First-principles data

As on Ga's site near the interface of Al2O3 on As-terminated In0.5Ga0.5As(001), 8.3 Å into the In0.5Ga0.5As from interface 1, the upper As-terminated (001) face of In0.5Ga0.5As against Al2O3; TASK (remark: one site in one model; shallow levels aren't counted); stable charge with the Fermi level at the VBM of In0.5Ga0.5As 2 e; stable charge with the Fermi level at the CBM of In0.5Ga0.5As 0.00 e